{"compound": "amorphous Si3N4 with surface densities of 4.3 NH2 and 4.3 NH per nm²", "system": "reaction APTES → C9H22NO3Si* + H* (by N-H scission, opening one of the surface's Si-N bonds; APTES = (3-aminopropyl)triethoxysilane), 1.16 nm² supercell", "method": "HSE06-D3(BJ)//r2SCAN+rVV10", "remark": "not checked against measurements; its edge-sharing tetrahedra may be unusually reactive; one patch of a glass that a learned potential made; the slab has a lower form", "ΔE_rxn (separated reactants → adsorbed products, surface annealed) [eV]": -1.30}
{"compound": "bare Mo(110) surface", "system": "reaction SiMe3Cl → SiC3H9* + Cl* (SiMe3Cl = chlorotrimethylsilane), 1.12 nm² supercell", "method": "rev-vdW-DF2//r2SCAN+rVV10", "remark": "not checked against measurements", "ΔE_rxn (separated reactants → adsorbed products, surface annealed) [eV]": -2.35}
{"compound": "bare TiN(100)", "system": "reaction RuO4 → RuO3* + O* at a full inhibitor layer of butylamine (bound by BuNH2 → C4H10N* + ½ H2; 5.6 per nm²), 1.78 nm² cell", "method": "r2SCAN+rVV10", "remark": "not checked against measurements; other bonds change too; the inhibitors move aside, over an unknown barrier", "final-state energy with products adsorbed, relative to reactants at infinite separation [eV]": -5.82}
{"compound": "Cu(111) + 1.1 H nm⁻² (terrace)", "system": "etch step *Cu + *H → CuH(g) (the Cu is an adatom, and takes H from the terrace), 0.88 nm² surface cell", "method": "RPBE//r2SCAN+rVV10", "remark": "not checked against measurements", "energy change of reaction through to fully separated products [eV]": 1.77}